First-principles data

SbVTe₂Se₂, freestanding sheet by DFT-PBE (remark: doubtful: it includes the strain energy of another functional's geometry) → ΔE_mix vs. isostructural 2D SbVSe₄ and 2D SbVTe₄ 1.240 meV per atom